| formula | method | conduction-band effective mass [m0] |
|---|---|---|
| beta-quartz beryllium fluoride | GLLB-SC | 0.73 |